First-principles data

monoclinic Ti$_{2}$PdNiSi$_{4}$ (Pm) by WC (remark: doubtful: it includes the strain energy of another functional's geometry) => energy of formation -0.49 eV per atom
orthorhombic Ta$_{3}$Al$_{5}$ (Pmmm) by PET-OMAD-S (machine-learned potential) => energy of formation -0.24 eV per atom
tetragonal ZnAl$_{2}$SiO$_{6}$ (P4/mmm) by SevenNet-0 (machine-learned potential) => energy of formation -1.27 eV per atom
cubic AuCu$_{2}$Ti (F$\bar{4}$3m) by r2SCAN meta-GGA (remark: doubtful: it includes the strain energy of another functional's geometry) => energy of formation -0.16 eV per atom
orthorhombic Na$_{2}$Mg$_{2}$CSe (Pmm2) by r2SCAN meta-GGA (remark: doubtful: it includes the strain energy of another functional's geometry) => energy of formation -0.17 eV per atom
trigonal GaAlBi$_{2}$ (P3m1) by r2SCAN meta-GGA => energy of formation 0.00 eV per atom
monoclinic SnGe$_{3}$O$_{8}$ (C2) by WC (remark: doubtful: it includes the strain energy of another functional's geometry) => energy of formation -1.54 eV per atom
cubic zirconium disulfide (Fm$\bar{3}$m) by GGA-PBEsol => energy of formation -1.37 eV per atom [measured: ZrS2 (hexagonal, P-3m1): formation enthalpy -577.4 kJ/mol (298 K)]